First-principles data

Q: What does DFT-HSE06 give for the (0001) surface of Ni3Au2In2 [R-3m] (6.7 Å film) (remark: doubtful: it includes the strain energy of another functional's geometry)?
A: The surface formation energy is 1.1 J m⁻².